Calculated properties

| Compound | Space group | Functional | Result |
|---|---|---|---|
| Ca$_3$Ni$_8$Sn | R3m | r2SCAN + spin-orbit coupling | MAE/V 0.015 MJ/m³; E$_{MAE}$ 0.0020 meV per magnetic atom |
| Y4IrAg | F-43m | r²SCAN | number of electrons per f.u. not assigned to any atom 0.22 |